Simulation summary

gas-phase ligand exchange Al(CH3CH(CH3)O)(CH3)2 + SiCl(CH3)3 → Al(CH3CH(CH3)O)(CH3)Cl + Si(CH3)4 / ωB97X-D3(BJ) / Al-C distance (reacting bond in the first reactant) 1.95 Å / Al-C Mayer bond order (reacting bond in the first reactant) 1.08 / Hirshfeld charge on the Al in the first reactant 0.61 e / Si-Cl distance (reacting bond in the second reactant) 2.08 Å / Si-Cl Mayer bond order (reacting bond in the second reactant) 1.09 / Hirshfeld charge on the Si in the second reactant 0.39 e